According to r²SCANh, RhSbAs [P21/c, monoclinic] has an average volume per atom of 19.5 A^3/atom.